| formula | symmetry | functional | enthalpy of formation [eV/atom] |
|---|---|---|---|
| Ta₂Ni₂Sn | #65 | r2SCAN-L | -0.11 |